At the r2SCAN molecular dynamics level, the recoil ejection of SiF(NH2)2 from the surface of NH<sub>2</sub>- and NH-bearing amorphous Si<sub>3</sub>N<sub>4</sub> in reconstructed form, with HF added at 5.2 per nm² (T = 0 K, supercell area 1.16 nm², one trajectory following a 11.61 eV outward normal recoil of the whole SiF(NH<sub>2</sub>)<sub>2</sub> species, with its Si atom 1.87 Å deeper than the topmost atom and 1 Si–N bond to the surface) (remark: a learned potential made the glass) shows a rise of the SiF(NH2)2 (at 10.3 fs) of 0.530 Å, a rise of the SiF(NH2)2 (at 20.78 fs) of 1.02 Å, a rise of the SiF(NH2)2 (at 32.55 fs) of 1.51 Å, a rise of the SiF(NH2)2 (at 47.55 fs) of 2.02 Å, a rise of the SiF(NH2)2 (at 65.55 fs) of 2.50 Å and a rise of the SiF(NH2)2 (at 91.05 fs) of 3.02 Å.